Relaxed structures from a DFT study of Co on Zr's site at the prismatic ⟨a⟩ edge dislocation in Zr (P63/mmc)

They can include metastable forms and reference structures, such as a clean host or a free molecule. Learned potentials proposed many of the starting structures, and made any amorphous part.

The defect in the dipole's cell (CoZr647), relaxed in PBEsol with the first 418 atoms held:
648
Lattice="42.8226 0 0 1.4974 33.2304 0 0 0 10.2462" pbc="T T T"
Zr 25.672 1.623 0.001
Zr 22.397 1.718 0.001
Zr 38.797 1.658 0.001
Zr 19.105 1.843 0.001
Zr 42.098 1.768 0.001
Zr 2.595 1.905 0.001
Zr 5.899 1.98 0.001
Zr 9.207 1.999 0
Zr 12.515 1.992 0
Zr 15.815 1.95 0.001
Zr 27.325 4.314 0.002
Zr 30.59 4.271 0.002
Zr 33.858 4.281 0.002
Zr 37.131 4.336 0.002
Zr 24.057 4.397 0.002
Zr 40.414 4.427 0.001
Zr 20.778 4.509 0.001
Zr 0.894 4.551 0.001
Zr 17.471 4.646 0.001
Zr 4.231 4.682 0.001
Zr 7.544 4.727 0
Zr 10.853 4.735 0
Zr 14.162 4.714 0.001
Zr 28.981 7.032 0.002
Zr 32.212 7.011 0.002
Zr 35.45 7.041 0.002
Zr 25.745 7.098 0.002
Zr 38.702 7.116 0.001
Zr 22.488 7.199 0.002
Zr 41.988 7.227 0.001
Zr 19.185 7.325 0.002
Zr 2.51 7.369 0
Zr 5.886 7.537 -0.001
Zr 15.815 7.493 0.002
Zr 9.193 7.571 0
Zr 12.492 7.559 0
Zr 27.467 9.833 0.002
Zr 30.615 9.784 0.002
Zr 33.768 9.786 0.002
Zr 36.917 9.84 0.002
Zr 24.33 9.92 0.002
Zr 40.05 9.937 0.001
Zr 21.213 10.041 0.002
Zr 43.151 10.082 0
Zr 18.153 10.219 0.001
Zr 3.355 10.304 0
Zr 6.324 10.525 0
Zr 15.158 10.459 0
Zr 9.267 10.57 -0.001
Zr 12.204 10.558 0.001
Zr 25.98 12.685 0.002
Zr 22.896 12.801 0.002
Zr 41.447 12.831 0.001
Zr 1.659 13.036 0
Zr 19.847 12.976 0.001
Zr 4.687 13.236 0
Zr 16.818 13.181 0.001
Zr 7.727 13.33 0
Zr 10.751 13.344 0
Zr 13.777 13.309 0.001
Zr 21.46 15.733 0.001
Zr 18.414 15.911 0.001
Zr 3.085 15.954 0
Zr 15.351 16.044 0
Zr 6.154 16.076 0
Zr 9.221 16.135 0
Zr 12.281 16.124 0
Zr 19.999 18.65 0.001
Zr 4.565 18.797 0
Zr 16.923 18.771 0
Zr 7.654 18.88 0
Zr 10.747 18.906 0
Zr 13.839 18.861 0
Zr 18.519 21.497 0
Zr 6.061 21.604 0
Zr 12.302 21.647 0
Zr 15.416 21.59 0
Zr 9.18 21.653 0
Zr 20.145 24.205 0
Zr 4.434 24.31 0.001
Zr 17.028 24.303 0
Zr 7.579 24.374 0
Zr 10.735 24.395 0
Zr 13.888 24.37 0
Zr 18.805 26.991 0
Zr 5.873 27.066 0.001
Zr 9.109 27.109 0
Zr 12.341 27.111 0
Zr 15.57 27.069 0
Zr 20.538 29.638 0
Zr 4.163 29.723 0.001
Zr 17.263 29.738 0
Zr 7.441 29.791 0
Zr 10.717 29.817 0
Zr 13.992 29.8 0
Zr 22.217 32.285 0.001
Zr 2.478 32.367 0.001
Zr 18.929 32.405 0.001
Zr 5.774 32.464 0.001
Zr 9.064 32.509 0
Zr 12.359 32.514 0
Zr 15.648 32.483 0.001
Zr 24.01 0.812 2.562
Zr 20.722 0.927 2.562
Zr 40.465 0.885 2.563
Zr 0.959 1.019 2.562
Zr 17.437 1.04 2.562
Zr 4.252 1.104 2.562
Zr 7.548 1.144 2.562
Zr 10.858 1.146 2.562
Zr 14.158 1.115 2.562
Zr 28.945 3.427 2.563
Zr 32.221 3.416 2.563
Zr 35.497 3.45 2.563
Zr 25.674 3.481 2.563
Zr 38.778 3.525 2.563
Zr 22.4 3.577 2.563
Zr 42.074 3.641 2.563
Zr 19.111 3.702 2.562
Zr 2.565 3.772 2.562
Zr 5.868 3.815 2.562
Zr 9.192 3.811 2.562
Zr 12.52 3.81 2.562
Zr 15.829 3.793 2.562
Zr 30.59 6.118 2.563
Zr 33.822 6.127 2.563
Zr 24.126 6.227 2.563
Zr 27.36 6.154 2.563
Zr 37.06 6.177 2.563
Zr 20.871 6.325 2.563
Zr 40.314 6.259 2.563
Zr 0.78 6.364 2.562
Zr 4.149 6.444 2.561
Zr 7.514 6.436 2.561
Zr 10.855 6.436 2.562
Zr 14.204 6.439 2.563
Zr 17.565 6.43 2.563
Zr 32.183 8.837 2.564
Zr 25.886 8.916 2.563
Zr 29.029 8.854 2.564
Zr 35.339 8.866 2.564
Zr 38.481 8.937 2.563
Zr 22.765 9.011 2.563
Zr 41.598 9.038 2.562
Zr 19.672 9.122 2.563
Zr 1.852 9.156 2.561
Zr 7.788 9.242 2.561
Zr 10.742 9.245 2.56
Zr 13.693 9.245 2.559
Zr 4.849 9.253 2.56
Zr 16.643 9.253 2.563
Zr 27.494 11.63 2.563
Zr 24.39 11.719 2.563
Zr 39.957 11.738 2.563
Zr 21.299 11.835 2.563
Zr 43.042 11.869 2.562
Zr 3.256 12.031 2.561
Zr 18.245 11.991 2.562
Zr 6.252 12.135 2.561
Zr 9.245 12.12 2.561
Zr 12.247 12.128 2.562
Zr 15.234 12.129 2.562
Zr 22.905 14.56 2.562
Zr 19.847 14.716 2.562
Zr 1.649 14.751 2.562
Zr 4.686 14.91 2.562
Zr 16.806 14.877 2.562
Zr 7.721 14.977 2.562
Zr 10.741 14.984 2.562
Zr 13.764 14.97 2.562
Zr 21.44 17.472 2.562
Zr 18.396 17.64 2.562
Zr 3.083 17.668 2.562
Zr 6.146 17.778 2.561
Zr 9.209 17.829 2.561
Zr 12.265 17.821 2.561
Zr 15.333 17.754 2.562
Zr 20.008 20.408 2.561
Zr 16.929 20.532 2.562
Zr 4.534 20.555 2.562
Zr 7.631 20.631 2.562
Zr 13.832 20.615 2.561
Zr 10.731 20.654 2.562
Zr 18.584 23.295 2.561
Zr 6 23.404 2.562
Zr 12.303 23.443 2.561
Zr 15.45 23.387 2.561
Zr 9.15 23.45 2.561
Zr 20.449 26.014 2.561
Zr 4.234 26.131 2.562
Zr 17.187 26.119 2.561
Zr 7.483 26.199 2.562
Zr 10.718 26.221 2.562
Zr 13.95 26.192 2.561
Zr 22.161 28.705 2.562
Zr 2.528 28.824 2.562
Zr 18.88 28.819 2.561
Zr 5.808 28.908 2.562
Zr 15.611 28.906 2.561
Zr 9.079 28.956 2.562
Zr 12.346 28.957 2.561
Zr 23.836 31.37 2.562
Zr 20.542 31.496 2.562
Zr 43.67 31.486 2.562
Zr 4.143 31.59 2.562
Zr 17.265 31.596 2.562
Zr 7.425 31.656 2.562
Zr 10.708 31.683 2.562
Zr 13.991 31.662 2.562
Zr 25.672 1.623 5.125
Zr 22.397 1.718 5.124
Zr 38.797 1.658 5.125
Zr 19.105 1.843 5.124
Zr 42.098 1.768 5.124
Zr 2.595 1.905 5.124
Zr 5.899 1.98 5.124
Zr 9.207 1.999 5.123
Zr 12.515 1.992 5.123
Zr 15.815 1.95 5.124
Zr 27.325 4.314 5.125
Zr 30.59 4.271 5.125
Zr 33.857 4.28 5.125
Zr 37.131 4.336 5.125
Zr 24.057 4.397 5.125
Zr 40.414 4.427 5.124
Zr 20.778 4.509 5.124
Zr 0.894 4.551 5.124
Zr 17.471 4.646 5.124
Zr 4.231 4.682 5.124
Zr 7.544 4.728 5.123
Zr 10.853 4.735 5.123
Zr 14.162 4.714 5.124
Zr 28.981 7.032 5.125
Zr 32.212 7.011 5.125
Zr 35.45 7.041 5.125
Zr 25.745 7.098 5.125
Zr 38.702 7.116 5.125
Zr 22.489 7.199 5.125
Zr 41.988 7.227 5.124
Zr 19.185 7.325 5.125
Zr 2.51 7.369 5.123
Zr 5.886 7.537 5.122
Zr 15.815 7.493 5.125
Zr 9.193 7.571 5.123
Zr 12.492 7.559 5.123
Zr 27.467 9.833 5.125
Zr 30.615 9.784 5.125
Zr 33.768 9.786 5.125
Zr 36.917 9.84 5.125
Zr 24.33 9.92 5.125
Zr 40.05 9.937 5.124
Zr 21.213 10.041 5.125
Zr 43.151 10.082 5.123
Zr 18.153 10.219 5.124
Zr 3.355 10.304 5.123
Zr 6.324 10.525 5.123
Zr 15.158 10.459 5.123
Zr 9.267 10.57 5.123
Zr 12.204 10.558 5.124
Zr 25.98 12.685 5.125
Zr 22.896 12.801 5.125
Zr 41.447 12.831 5.124
Zr 1.659 13.036 5.123
Zr 19.847 12.975 5.125
Zr 4.687 13.236 5.123
Zr 16.818 13.181 5.124
Zr 7.727 13.33 5.123
Zr 10.75 13.344 5.123
Zr 13.776 13.309 5.124
Zr 21.46 15.733 5.124
Zr 18.414 15.911 5.124
Zr 3.085 15.954 5.123
Zr 15.351 16.044 5.124
Zr 6.154 16.076 5.123
Zr 9.221 16.135 5.123
Zr 12.281 16.124 5.123
Zr 19.999 18.65 5.124
Zr 4.565 18.797 5.123
Zr 16.923 18.771 5.124
Zr 7.654 18.88 5.123
Zr 10.747 18.906 5.123
Zr 13.839 18.861 5.123
Zr 18.519 21.497 5.123
Zr 6.061 21.604 5.123
Zr 12.302 21.647 5.123
Zr 15.416 21.59 5.123
Zr 9.18 21.653 5.123
Zr 20.145 24.205 5.123
Zr 4.434 24.31 5.124
Zr 17.028 24.303 5.123
Zr 7.579 24.374 5.123
Zr 10.735 24.395 5.123
Zr 13.888 24.37 5.123
Zr 18.805 26.991 5.123
Zr 5.873 27.066 5.124
Zr 9.109 27.109 5.123
Zr 12.341 27.111 5.123
Zr 15.57 27.069 5.123
Zr 20.538 29.638 5.123
Zr 4.163 29.723 5.124
Zr 17.263 29.738 5.123
Zr 7.441 29.791 5.123
Zr 10.717 29.817 5.123
Zr 13.992 29.8 5.123
Zr 22.217 32.285 5.124
Zr 2.478 32.367 5.124
Zr 18.929 32.405 5.124
Zr 5.774 32.464 5.124
Zr 9.064 32.509 5.124
Zr 12.359 32.514 5.123
Zr 15.648 32.483 5.124
Zr 24.01 0.812 7.685
Zr 20.722 0.927 7.685
Zr 40.465 0.885 7.686
Zr 0.959 1.019 7.685
Zr 17.437 1.04 7.685
Zr 4.252 1.104 7.685
Zr 7.547 1.144 7.685
Zr 10.857 1.146 7.685
Zr 14.158 1.115 7.685
Zr 28.945 3.427 7.686
Zr 32.221 3.416 7.686
Zr 35.497 3.45 7.686
Zr 25.674 3.481 7.686
Zr 38.778 3.526 7.686
Zr 22.4 3.577 7.686
Zr 42.074 3.641 7.686
Zr 19.111 3.702 7.685
Zr 2.565 3.772 7.686
Zr 5.868 3.815 7.685
Zr 9.192 3.811 7.685
Zr 12.52 3.81 7.685
Zr 15.829 3.793 7.685
Zr 30.59 6.118 7.686
Zr 33.822 6.127 7.686
Zr 24.126 6.227 7.686
Zr 27.36 6.154 7.686
Zr 37.06 6.177 7.686
Zr 20.871 6.325 7.686
Zr 40.314 6.259 7.686
Zr 0.78 6.364 7.685
Zr 4.149 6.444 7.684
Zr 7.513 6.436 7.684
Zr 10.855 6.436 7.685
Zr 14.203 6.439 7.686
Zr 17.565 6.43 7.686
Zr 32.183 8.837 7.687
Zr 25.886 8.916 7.686
Zr 29.029 8.854 7.687
Zr 35.339 8.866 7.687
Zr 38.481 8.937 7.686
Zr 22.765 9.011 7.686
Zr 41.598 9.038 7.685
Zr 19.672 9.122 7.686
Zr 1.852 9.156 7.684
Zr 7.788 9.242 7.684
Zr 10.742 9.245 7.683
Zr 13.693 9.245 7.682
Zr 4.849 9.253 7.683
Zr 16.643 9.253 7.686
Zr 27.495 11.63 7.686
Zr 24.39 11.719 7.686
Zr 39.957 11.738 7.686
Zr 21.299 11.835 7.686
Zr 43.042 11.869 7.685
Zr 3.256 12.031 7.684
Zr 18.245 11.991 7.685
Zr 6.252 12.135 7.684
Zr 9.245 12.12 7.684
Zr 12.247 12.129 7.685
Zr 15.234 12.129 7.685
Zr 22.905 14.56 7.686
Zr 19.847 14.716 7.685
Zr 1.649 14.751 7.685
Zr 4.686 14.91 7.685
Zr 16.806 14.877 7.685
Zr 7.721 14.977 7.685
Zr 10.741 14.984 7.685
Zr 13.764 14.969 7.685
Zr 21.44 17.472 7.685
Zr 18.396 17.64 7.685
Zr 3.083 17.668 7.685
Zr 6.146 17.778 7.684
Zr 9.209 17.829 7.684
Zr 12.265 17.821 7.684
Zr 15.333 17.754 7.685
Zr 20.008 20.408 7.684
Zr 16.929 20.532 7.684
Zr 4.534 20.555 7.685
Zr 7.631 20.631 7.685
Zr 13.832 20.615 7.684
Zr 10.731 20.654 7.685
Zr 18.584 23.295 7.684
Zr 6 23.404 7.685
Zr 12.303 23.443 7.684
Zr 15.45 23.387 7.684
Zr 9.15 23.45 7.684
Zr 20.449 26.014 7.684
Zr 4.234 26.131 7.685
Zr 17.187 26.119 7.684
Zr 7.483 26.199 7.685
Zr 10.719 26.221 7.684
Zr 13.95 26.192 7.684
Zr 22.161 28.705 7.685
Zr 2.528 28.824 7.685
Zr 18.88 28.819 7.685
Zr 5.808 28.908 7.685
Zr 15.611 28.906 7.684
Zr 9.079 28.956 7.684
Zr 12.346 28.957 7.685
Zr 23.836 31.37 7.685
Zr 20.542 31.496 7.685
Zr 43.67 31.486 7.686
Zr 4.143 31.59 7.685
Zr 17.265 31.596 7.685
Zr 7.425 31.656 7.685
Zr 10.708 31.683 7.685
Zr 13.991 31.662 7.685
Zr 28.947 1.56 0.003
Zr 35.511 1.581 0.003
Zr 29.075 12.609 0.001
Zr 32.176 12.568 0.001
Zr 35.28 12.601 0.001
Zr 38.375 12.695 0.001
Zr 27.573 15.469 0.004
Zr 24.505 15.573 0.003
Zr 39.817 15.592 0.004
Zr 42.861 15.772 0.004
Zr 29.149 18.244 0.016
Zr 26.097 18.337 0
Zr 38.206 18.334 0.021
Zr 30.681 21.048 0.009
Zr 36.617 21.055 0.001
Zr 21.608 21.376 0.001
Zr 42.678 21.39 0.003
Zr 2.952 21.514 0.002
Zr 26.325 23.966 0.019
Zr 23.265 24.089 0.001
Zr 40.999 24.098 0.017
Zr 1.288 24.212 0
Zr 25.351 26.783 0.005
Zr 32.082 26.756 0.02
Zr 35.397 26.755 0.031
Zr 22.056 26.885 0.003
Zr 42.165 26.88 0.013
Zr 2.623 26.984 0.004
Zr 27.098 29.424 -0.001
Zr 30.418 29.386 0.015
Zr 37.064 29.384 0.012
Zr 23.819 29.513 0
Zr 43.694 29.612 0.002
Zr 28.785 32.094 0.002
Zr 32.081 32.074 -0.001
Zr 35.39 32.082 0.001
Zr 38.677 32.124 0.001
Zr 25.501 32.177 0.001
Zr 41.979 32.231 0.002
Zr 29.296 23.946 0.088
Zr 37.97 23.948 0.086
Zr 33.653 21.314 0.351
Zr 27.294 0.735 2.563
Zr 30.589 0.711 2.562
Zr 33.871 0.722 2.563
Zr 37.162 0.774 2.563
Zr 30.607 11.58 2.563
Zr 33.733 11.581 2.563
Zr 36.854 11.64 2.563
Zr 32.16 14.315 2.563
Zr 29.07 14.367 2.563
Zr 35.256 14.352 2.563
Zr 25.986 14.454 2.563
Zr 38.342 14.457 2.563
Zr 41.417 14.588 2.562
Zr 30.634 17.09 2.563
Zr 33.686 17.07 2.563
Zr 27.562 17.202 2.562
Zr 36.745 17.163 2.562
Zr 24.495 17.319 2.562
Zr 39.816 17.332 2.562
Zr 42.858 17.512 2.562
Zr 32.118 19.826 2.563
Zr 35.217 19.857 2.563
Zr 29.158 19.964 2.563
Zr 26.121 20.061 2.562
Zr 38.188 20.098 2.562
Zr 23.076 20.239 2.561
Zr 41.205 20.253 2.563
Zr 1.442 20.434 2.562
Zr 31.146 22.702 2.563
Zr 27.898 22.762 2.561
Zr 36.151 22.758 2.562
Co 33.653 22.853 2.562
Zr 39.426 22.942 2.563
Zr 24.819 22.987 2.561
Zr 21.723 23.169 2.561
Zr 42.528 23.181 2.563
Zr 2.842 23.317 2.562
Zr 33.703 25.401 2.563
Zr 27.113 25.736 2.562
Zr 30.37 25.739 2.562
Zr 37.097 25.778 2.562
Zr 23.747 25.883 2.561
Zr 40.412 25.886 2.563
Zr 43.775 26.022 2.562
Zr 28.76 28.522 2.562
Zr 32.135 28.47 2.562
Zr 35.344 28.487 2.563
Zr 25.459 28.579 2.562
Zr 38.724 28.566 2.562
Zr 42.053 28.713 2.562
Zr 30.442 31.229 2.562
Zr 33.733 31.215 2.562
Zr 37.027 31.247 2.563
Zr 27.126 31.274 2.562
Zr 40.344 31.346 2.562
Zr 33.654 21.314 4.773
Zr 29.297 23.944 5.029
Zr 37.971 23.948 5.043
Zr 32.229 1.546 5.128
Zr 28.947 1.56 5.123
Zr 35.512 1.581 5.123
Zr 29.074 12.608 5.125
Zr 32.176 12.568 5.125
Zr 35.28 12.6 5.125
Zr 38.375 12.695 5.125
Zr 30.642 15.398 5.13
Zr 33.695 15.38 5.129
Zr 27.573 15.47 5.123
Zr 36.756 15.46 5.129
Zr 24.505 15.573 5.122
Zr 39.817 15.591 5.122
Zr 42.861 15.772 5.121
Zr 29.15 18.244 5.11
Zr 32.182 18.213 5.131
Zr 35.16 18.224 5.128
Zr 26.098 18.336 5.125
Zr 38.206 18.334 5.103
Zr 23.055 18.493 5.126
Zr 41.25 18.509 5.128
Zr 1.486 18.679 5.127
Zr 30.681 21.048 5.119
Zr 27.685 21.081 5.14
Zr 36.617 21.054 5.123
Zr 24.666 21.224 5.126
Zr 21.608 21.376 5.122
Zr 42.678 21.391 5.123
Zr 2.952 21.514 5.123
Zr 26.326 23.966 5.104
Zr 23.266 24.09 5.122
Zr 40.999 24.098 5.11
Zr 1.288 24.211 5.126
Zr 25.35 26.782 5.118
Zr 28.701 26.764 5.133
Zr 32.082 26.756 5.104
Zr 35.397 26.755 5.094
Zr 38.813 26.766 5.141
Zr 22.056 26.885 5.121
Zr 42.165 26.88 5.112
Zr 2.623 26.984 5.121
Zr 27.098 29.424 5.125
Zr 30.417 29.386 5.109
Zr 33.744 29.406 5.144
Zr 37.064 29.384 5.113
Zr 23.819 29.513 5.124
Zr 40.377 29.47 5.127
Zr 43.694 29.612 5.123
Zr 28.785 32.094 5.123
Zr 32.081 32.075 5.125
Zr 35.389 32.082 5.124
Zr 38.677 32.124 5.124
Zr 25.501 32.177 5.124
Zr 41.98 32.23 5.123
Zr 39.626 21.222 5.155
Zr 32.168 23.975 5.206
Zr 35.115 23.983 5.252
Zr 27.294 0.733 7.686
Zr 30.575 0.708 7.686
Zr 33.882 0.719 7.686
Zr 37.163 0.774 7.686
Zr 30.608 11.581 7.686
Zr 33.733 11.582 7.686
Zr 36.853 11.64 7.686
Zr 32.155 14.317 7.686
Zr 29.062 14.371 7.686
Zr 35.263 14.355 7.686
Zr 25.983 14.455 7.686
Zr 38.349 14.459 7.686
Zr 41.42 14.586 7.686
Zr 30.624 17.123 7.686
Zr 33.687 17.11 7.686
Zr 27.566 17.191 7.686
Zr 36.754 17.189 7.686
Zr 24.496 17.309 7.685
Zr 39.808 17.314 7.686
Zr 42.858 17.498 7.685
Zr 29.168 19.92 7.686
Zr 32.213 19.895 7.686
Zr 35.121 19.899 7.685
Zr 38.181 20.011 7.685
Zr 26.103 20.054 7.685
Zr 23.068 20.249 7.684
Zr 41.232 20.252 7.686
Zr 1.449 20.444 7.686
Zr 30.698 22.638 7.688
Zr 33.639 22.612 7.685
Zr 36.6 22.686 7.684
Zr 27.8 22.81 7.685
Zr 24.809 23.012 7.684
Zr 39.489 23.053 7.686
Zr 21.717 23.169 7.684
Zr 42.537 23.191 7.686
Zr 2.851 23.316 7.686
Zr 30.421 25.632 7.685
Zr 27.066 25.748 7.685
Zr 33.723 25.676 7.686
Zr 37.043 25.663 7.686
Zr 23.733 25.895 7.684
Zr 40.507 25.913 7.685
Zr 43.79 26.036 7.685
Zr 28.766 28.503 7.685
Zr 32.053 28.472 7.686
Zr 35.417 28.48 7.686
Zr 25.457 28.571 7.685
Zr 38.72 28.561 7.686
Zr 42.061 28.707 7.686
Zr 30.425 31.213 7.685
Zr 33.734 31.232 7.686
Zr 37.038 31.237 7.686
Zr 27.123 31.271 7.685
Zr 40.349 31.347 7.686
Zr 35.114 23.982 10.119
Zr 32.23 1.546 10.244
Zr 30.642 15.398 10.242
Zr 33.695 15.38 10.243
Zr 36.756 15.461 10.243
Zr 32.182 18.212 10.241
Zr 35.16 18.226 10.244
Zr 23.054 18.494 10.244
Zr 41.25 18.509 10.243
Zr 1.486 18.679 10.243
Zr 27.685 21.081 10.23
Zr 24.666 21.224 10.243
Zr 39.627 21.222 10.217
Zr 32.169 23.976 10.166
Zr 28.701 26.765 10.236
Zr 38.813 26.765 10.23
Zr 33.745 29.406 10.227
Zr 40.376 29.47 10.245
